crystal & space group & system & theory & N(E) within ~0.2 eV of EF [states/eV per atom] \\
\hline
(001)-oriented Hf₂N surface & Pnnm & 9.6 Å thick film & LDA+SOC & 0.657 \\